DFT results

Compound  Space group  System  Method  d$_{NN}$(Mo) at the dislocation core, q = 0 [Å]  Loewdin partial charge of the molybdenum atom at the dislocation core, for overall defect charge 0 [e]  Separation between the most favourable binding site and the centre of the dislocation core in charge state 0 [Å]  Voronoi excess volume, before segregation, of its most favourable core site at charge 0 [%]
cubic CSi  F-43m  Mo substituting for Si at the C core of a 90° Shockley partial, Burgers vector 1/6⟨112⟩, line along ⟨110⟩, glide plane (111), core structure: glide set, with the double-period reconstruction, one defect per 12.3 Å of line  DFT-r2SCAN  1.82  1.05  0.6  5.1